First-principles data

TiWVC3 [P3m1] | DFT-PBEsol | atomic volume 10 Å³ per atom
CdMn2SnO6 [R3] | DFT-PBEsol | atomic volume 11 Å³ per atom
HgBe4Se2Te3 [R3m] | SevenNet-0 (machine-learned potential) (remark: without LO-TO splitting) | highest optical phonon frequency at Γ 513 cm^-1
Ti4W5 [P-3m1] | hybrid DFT (HSE06) | lowest optical phonon frequency at Γ (imaginary shown as negative) 75.62 cm^-1
Sn3GeO8 [P-4m2], 5 GPa | DFT-PBEsol | lowest optical phonon frequency at Γ (imaginary shown as negative) 47.55 cm^-1 | mean electronic dielectric constant ε∞ 4.135 | directionally averaged long-wavelength refractive index 2.034 | birefringence (ne − no) 0.013
NaRhS2 [P-3m1], ε_[11-20] = +2%, uniaxial | r2SCAN+D3(BJ)-ATM | atomic volume 18 Å³ per atom
Ta2AlC [R3m] | DFT-PBEsol | formation energy per atom -0.6 eV/atom
ZnSc4Zr [P4/mmm] | MACE-MPA-0 (machine-learned potential) | bulk modulus K 53 GPa